| compound | case | functional | remark | adsorption energy before reaction (negative if bound) [eV] | reaction energy (from the separated reactants to the product) [eV] | reaction energy (from the separated reactants to the product, at the best site found) [eV] |
|---|---|---|---|---|---|---|
| SiO2(101) surface (α-cristobalite) bearing 4.9 OH/nm² as single silanols | reaction O-Sc(C5H5)2* + O3 → O-Sc(C5H5)(C5H5O3)* (oxidant's insertion; following O-H* + ScCp3 → O-Sc(C5H5)2* + CpH; the grafted Sc is bonded to one O and one OH of the surface), 1.63 nm² cell | r2SCAN+rVV10 | not checked against measurements | -0.66 | -1.24 | -1.34 |